Simulation summary

biaxially strained (+1.5%) GaN(0001) with H termination outside the reaction site, reaction CH3* + H* → CH4(g) (recombinative desorption) at two neighbouring top atoms (Ga-CH3 and Ga-H), H adatoms at 0.75 per surface atom, 1.08 nm² cell | r2SCAN+rVV10 (remark: this method missed its lab check on barriers) | forward reaction barrier, E_a,fwd 2.54 eV | ΔE‡_rev (adsorbed products) 0.59 eV
m-HfO2, zirconium–vacancy pair moving on the hafnium sublattice, path: the lowest for long-range travel along one line, charge -4 | r²SCAN (remark: a rival form or path lies close; it may have changed its form; not checked against measurements) | migration barrier at a hydrostatic volumetric strain of +1.5% 3.194 eV
oxygen vacancy (V_O) close to the interface between amorphous HfO2 and amorphous In2O3, 6.5 Å into the amorphous In2O3 from interface 2, total charge 0, reaction: the O vacancy + H2 → 2 H on its cations | HISS + transition-state theory with a kT/h prefactor (remark: one path at one site in one model; not checked against measurements) | log10 of the zero-point-energy-corrected forward reaction frequency in Hz (s⁻¹) at 125 °C 8.2 | log10 of the zero-point-energy-corrected forward reaction frequency in Hz (s⁻¹) at 400 °C 10.4 | decadic logarithm of the ZPVE-corrected rate constant of the reverse reaction in s⁻¹ at 125 °C -0.4 | decadic logarithm of the ZPVE-corrected rate constant of the reverse reaction in s⁻¹ at 400 °C 5.3
Nb3Sb in Pm-3n, r2SCAN structure | GGA-PBEsol | areal ballistic conductance for transport normal to the (001) plane 0.232 ×10¹⁵ S/m² | areal ballistic conductance for transport normal to the (110) plane 0.240 ×10¹⁵ S/m² | areal ballistic conductance for transport normal to the (111) plane 0.247 ×10¹⁵ S/m²
InGaZnO4 in #10, vacancy on the oxygen sublattice, cation-ordered model, O sublattice site surrounded by 3 In + 1 Zn at 2.12 Å on average, spin moment 0 μB at charge +2 and 1 μB at charge +1, higher-energy local minimum at charge +2 | HISS (remark: one charge is never the lowest (negative U); this method missed its lab check) | (2+/+) charge transition level above the VBM 3.32 eV | (2+/+) charge transition level below the CBM 0.72 eV
HCN(ads) → CH(ads) + N(ads) on Al3Sc(111) with mixed Al/Sc termination | rev-vdW-DF2 (remark: this method missed its lab check) | transition-state energy relative to the adsorbed reactant 0.59 eV | TS energy vs. gas-phase reactant -1.15 eV
Al(CH3CH(CH2)CH3)F2 adsorbed on Al/Rh-terminated RhAl(110) | detailed balance with unit sticking on optB88-vdW//rev-vdW-DF2 (remark: the same calculation in rev-vdW-DF2 missed its lab check on binding energies) | log10 of the desorption rate constant in s⁻¹ at 200 °C -3.8 | log10 of the desorption rate constant in s⁻¹ at 300 °C 0.0 | log10 of the desorption rate constant in s⁻¹ at 400 °C 2.7
CH2CH* + O* → C2H2* + OH* on Ru(10-11) | RPBE//rev-vdW-DF2 (remark: not checked against measurements) | surface reaction energy ΔE, each adsorbate in its own cell 0.06 eV
H-terminated Si(100)-(2×1) (one H per dimer atom), Si atom (in C4H12NSi; bonded to 2 H and N, and to Si of the surface) of the adsorbed product of the step Si-H* + SiH2(NEt2)2 → Si-SiH2(NEt2)* + HNEt2, coverage 0.85 × 10¹⁴ cm⁻² | r2SCAN ΔSCF on r2SCAN+rVV10 geometries (remark: not checked against measurements; the product may have lower forms) | core-level Si 2p3/2 binding-energy shift (relative to Si bonded to 2 H and 2 N in gaseous SiH2(NEt2)2) -1.20 eV | initial-state part of the Si 2p3/2 shift (relative to Si bonded to 2 H and 2 N in gaseous SiH2(NEt2)2) 0.69 eV | final-state (screening) part of the Si 2p3/2 shift (relative to Si bonded to 2 H and 2 N in gaseous SiH2(NEt2)2) -1.89 eV
the gas-phase reaction HfHCl3 → HfHCl2 + Cl | a collision-limit estimate on ωB97M(2)//PBE0-D3(BJ) (remark: not checked against measurements) | upper bound on log10(k∞/s⁻¹) at 200 °C -40.3 | upper bound on log10(k∞/s⁻¹) at 300 °C -30.3 | upper bound on log10(k∞/s⁻¹) at 400 °C -23.2
loss of one F atom from adsorbed CH3F to the Rh(111) surface, leaving CH3* and F* | rev-vdW-DF2 (remark: this method missed its lab check; only an estimate, as no saddle converged) | transition-state energy relative to the adsorbed reactant 0.99 eV | TS energy vs. gas-phase reactant 0.75 eV
otherwise clean GaAs(111)A-2×2, reaction C2H5* → H* + C2H4(g) (β-hydride elimination; the group's β H atom goes to a surface Ga atom that is two bonds from its site) at two bonded surface atoms (Ga-C2H5 and bare As), 1.66 nm² cell | r2SCAN+rVV10 (remark: not checked against measurements) | reaction energy to the separated products 1.52 eV | reaction energy to the adsorbed products, before desorption 1.07 eV | desorption energy E_des (gaseous product) 0.45 eV
dissociation of adsorbed NH into adsorbed H and N on Al/Co-terminated CoAl(110) | harmonic transition-state theory on optB88-vdW//rev-vdW-DF2 (remark: the same calculation in rev-vdW-DF2 missed its lab check on barriers) | log10 of the forward rate coefficient in s⁻¹ at 200 °C -0.2 | log10 of the forward rate coefficient in s⁻¹ at 300 °C 2.2 | log10 of the forward rate coefficient in s⁻¹ at 400 °C 4.0 | lg(k_rev/s⁻¹) at 300 °C, site-normalised, unit coverages -0.1
wurtzite-type ZnO with magnesium substituted on 33.3% of the cation sites, (0001) film, equibiaxial strain -1%, one SQS realization, cell contents Zn32Mg16O48 | DFT-LDA (remark: not checked against measurements) | static dielectric constant in the c-plane, strain-clamped 7.46 | static dielectric constant along c at fixed strain 8.23
non-crystalline In–Ga–Zn oxide with [In]:[Ga]:[Zn] = 4:1:1, O atom (bonded to 2 In and 1 Ga at 1.80 to 2.14 Å), defect-free, melt-quenched sample 4 | HSE06 on r2SCAN geometries (remark: such values missed their lab check; a learned potential made the glass) | NQCC C_Q for ¹⁷O 5.11 MHz
beta-Si3N4, nitrogen on the silicon site, total spin moment of 1 μB in the -2 charge state and 0 μB in the -3 charge state | r²SCAN (remark: such values missed their lab check) | Franck–Condon relaxation energy in charge state -2 after a vertical transition from charge state -3 1.70 eV | mean number of phonons emitted (Huang–Rhys factor) on relaxing in charge state -2 from the charge -3 geometry 30 | effective mode energy in charge state -2, one-dimensional -2/-3 configuration coordinate 52 meV | Franck–Condon relaxation energy in charge state -3 after a vertical transition from charge state -2 1.66 eV | mean number of phonons emitted (Huang–Rhys factor) on relaxing in charge state -3 from the charge -2 geometry 24 | effective mode energy in charge state -3, one-dimensional -2/-3 configuration coordinate 64 meV
an isolated pair of neutral Xe and La atoms, lowest electronic state found, head-on collision, by centre-of-mass energy | scalar-relativistic PBE0 (remark: not checked against measurements) | minimum approach distance at an energy of 1000 eV 0.752 Å | minimum approach distance at an energy of 3000 eV 0.538 Å
single In atom on S-deficient freestanding monolayer 1T-PtS2, with a closest pair of S atoms removed from the top and bottom surfaces | rev-vdW-DF2 on r2SCAN+rVV10 geometries (remark: not checked against measurements; the empty opening is metastable) | energy barrier for passing through the monolayer from the landing site 1.71 eV
the aqueous equilibrium [Fe(C2H3O2)(H2O)5]²⁺ ⇌ [Fe(C2H3O2)(OH)(H2O)4]⁺ + H⁺, ligand, in any protonation state: acetate | PBE0-D3(BJ)/SMD//B3LYP-D4 with no outer waters and a literature proton hydration energy (remark: the same calculation in ωB97M-V/SMD missed its lab check; the method's mean absolute error on like measurements is 4.1 log units) | dissociation constant (pKa, 25 °C) -0.6
the reaction SiI* + H* → HI* + Si* on Ni/Si-terminated NiSi(111) | harmonic transition-state theory on optB88-vdW//rev-vdW-DF2 (remark: the same calculation in rev-vdW-DF2 missed its lab check on barriers) | log10 of the forward rate coefficient in s⁻¹ per surface site at 200 °C, for unit coverages of the reactants -4.1 | log10 of the forward rate coefficient in s⁻¹ per surface site at 300 °C, for unit coverages of the reactants -1.1 | log10 of the forward rate coefficient in s⁻¹ per surface site at 400 °C, for unit coverages of the reactants 1.0 | lg(k_rev/s⁻¹) at 300 °C, site-normalised, unit coverages 11.4
hexagonal ZrRuP, r2SCAN-relaxed structure | r²SCAN | ρ₀λ product along a (constant mean free path approximation) 32.4 ×10⁻¹⁶ Ω m² | c-axis ρ₀λ figure of merit in the constant-mean-free-path approximation 7.64 ×10⁻¹⁶ Ω m² | resistivity × mean free path (constant MFP, based on direction-averaged conductivity) 15.6 ×10⁻¹⁶ Ω m²
HfRh3 in Pm-3m, (110) top surface, current in that plane and perpendicular to [001], single crystal with fully diffuse surfaces | r2SCAN + a Boltzmann size-effect model (remark: not checked against measurements; its bulk resistivity comes from a calculation that missed its lab check) | 295 K resistivity of a 5 nm-thick film 19.1 uOhm cm | 295 K resistivity of a 10 nm-thick film 15.3 uOhm cm | 295 K resistivity of a 20 nm-thick film 13.2 uOhm cm
gas-phase reaction Li(guan) → Li + guan, guan: N,N'-diisopropyl-2-dimethylamidoguanidinato | a collision-limit estimate on ωB97M(2)//PBE0-D3(BJ) (remark: not checked against measurements) | upper bound on log10(k∞/s⁻¹) at 200 °C -22.7 | upper bound on log10(k∞/s⁻¹) at 300 °C -15.8 | upper bound on log10(k∞/s⁻¹) at 400 °C -10.9
reaction SeHF(g) + e⁻ → SeH⁻(g) + F(g) | r2SCAN-D4//ωB97X-D3(BJ) (remark: not checked against measurements) | reaction threshold energy from thermochemistry at 0 K 1.14 eV
dissociation of aqueous [CrCl(H2O)5]²⁺ into [CrCl(OH)(H2O)4]⁺ and H⁺ | r2SCAN-D4/SMD//B3LYP-D4 with no outer waters and a literature proton hydration energy (remark: the same calculation in ωB97M-V/SMD missed its lab check; the method's mean absolute error on like measurements is 4.0 log units) | dissociation constant (pKa, 25 °C) -2.1
hydroxylated β-Ga2O3(010) with 5.8 terminal and 5.8 bridging OH/nm², reaction O-H* + Sn(tBu)(NMe2)3 → O-Sn(tBu)(NMe2)2* + HNMe2 (first ligand exchange), in-plane supercell area 1.37 nm² | r2SCAN+rVV10 | ZPE correction to the adsorption energy of the unreacted adsorbed state 0.04 eV
non-crystalline In–Ga–Zn oxide with [In]:[Ga]:[Zn] = 1:1:2, In atom (with a share of the trapped electrons; neighbours O at 2.11, 2.21, 2.31 and 2.52 Å; nearest metal Ga at 2.56 Å; 3.98 Å from the defect) at interstitial H (charge -1; as a hydroxyl; nearest metals Ga at 2.5 Å, In at 2.7 Å, Ga at 2.8 Å, In at 3.0 Å and Zn at 3.1 Å) | r²SCAN (remark: not checked against measurements; a learned potential made the glass; the structure isn't a minimum in HSE06; metals trap two of the electrons, and in HSE06 such forms are almost never as stable as charge +1; includes a lasting rearrangement of the glass; without the cell's charged background, about 0.2 eV higher per unit of positive charge; with the core hole its sign may differ) | initial-state In 1s core-level shift (CLS) from the mean In binding energy in the defect-free film 0.56 eV | change in the atom's initial-state In 1s binding energy on introducing the defect 0.57 eV
the reaction COOH* → CO* + OH* on Ni(111) | r2SCAN+rVV10//rev-vdW-DF2 (remark: the same calculation in rev-vdW-DF2 missed its lab check) | transition-state energy relative to the adsorbed reactant 0.44 eV
monoclinic (P21/c) Hf0.5Zr0.5O2 with Ge on 9.38% of the cation sites, stress-free, one quasi-random Zr15Hf14Ge3O64 cell | HSE (remark: not checked against measurements) | theoretical band-gap energy (counting any defect levels) 5.45 eV
wurtzite AlN with Mg on 16.7% of the cation sites and Zr on 16.7% of the cation sites, (0001) film at -1% biaxial strain, one quasi-random Al32Mg8Zr8N48 cell | r2SCAN+rVV10 (remark: not checked against measurements) | unit-cell edge length a 3.211 Å | c-axis length 5.089 Å
ZnO (space group P63mc) doped with 1.2×10²¹ cm⁻³ Sc (2.78% of the Zn sublattice), non-SOC calculation, ordered array of neutral impurities, host at its undoped r2SCAN lattice constants | LAK on r2SCAN geometries (remark: not checked against measurements) | number of delocalised electrons contributed per dopant 1
substrate-free Hf0.5Zr0.5O2 film 8 cation layers thick, cut parallel to the (110) plane of the monoclinic P21/c crystal, Hf and Zr alternating plane by plane, 3 surface O swapped one-for-one for NH on each side of a cell of area 38 Å² | one-shot HSE06 on r2SCAN+rVV10 orbitals and geometries (remark: not checked against measurements; sensitive to the arrangement of H; the k-mesh can miss a band edge) | E_ea relative to the bulk conduction-band edge (mean of both sides) 0.64 eV